First-principles data

- lanthanum tantalum oxynitride (LaTaON2) (P1): DFT (r2SCAN) bulk modulus 200 GPa